Computed values

[r2SCAN+rVV10] pristine iridium (111) substrate, C atom (bonded to F and 2 C, and to Ir of the surface; one of 2 alike) of intact adsorbed hexafluorobutadiene, areal coverage of 0.98 per square nanometer: C–F bond length = 1.37 Å, minimum bond distance r_min(C–C) = 1.51 Å, largest bonded C–C distance = 1.53 Å, C–Ir(surf) bond length = 2.11 Å, vertical offset Δz from the highest non-H atom of the pre-adsorption surface = 2.0 Å
[r2SCAN+rVV10] pristine rhodium (111) substrate, C atom (bonded to F and 2 C, and to Rh of the surface; one of 2 alike) of intact adsorbed hexafluorobutadiene, areal coverage of 1.01 per square nanometer: C–F bond length = 1.38 Å, minimum bond distance r_min(C–C) = 1.50 Å, largest bonded C–C distance = 1.51 Å, C–Rh(surf) bond length = 2.07 Å, vertical offset Δz from the highest non-H atom of the pre-adsorption surface = 2.0 Å
[r2SCAN+rVV10] uncovered (100) face of Si₀.₅Ge₀.₅, reconstructed into asymmetric dimers with primitive (2×2) periodicity, C atom (bonded to 3 F and C; one of 2 alike) of intact adsorbed hexafluoroacetylacetone (enol), areal coverage of 0.82 per square nanometer (remark: one random arrangement of the alloy): C–F bond length = 1.35 Å, C–C bond length = 1.52 Å, vertical offset Δz from the highest non-H atom of the pre-adsorption surface = 1.9 Å
[r2SCAN+rVV10] bare Si(100) slab with p(2×2) dimer buckling, C atom (in C4F6, which has no bond to the surface; bonded to F and 2 C; one of 2 alike) of reacted octafluorocyclobutane (split into C4F6 (with no bond to the surface) and 2 × F (on Si)), areal coverage of 0.85 per square nanometer (remark: other products may be lower): C–F bond length = 1.30 Å, minimum bond distance r_min(C–C) = 1.34 Å, largest bonded C–C distance = 1.50 Å, vertical offset Δz from the highest non-H atom of the pre-adsorption surface = 3.7 Å
[r2SCAN+rVV10] bare (001) surface of C54-TiSi₂, C atom (in C4F3; bonded to F and C, and to Si and Ti of the surface) of reacted hexafluorobutadiene (split into C4F3 (on Si and Ti) and 3 × F (on Ti)), areal coverage of 0.64 per square nanometer (remark: the thin slab distorts; the surface is metastable, as it has a lower form; other products may be lower): C–F bond length = 1.34 Å, C–C bond length = 1.39 Å, C–Si(surf) bond length = 1.90 Å, C–Ti(surf) bond length = 2.52 Å, vertical offset Δz from the highest non-H atom of the pre-adsorption surface = 1.6 Å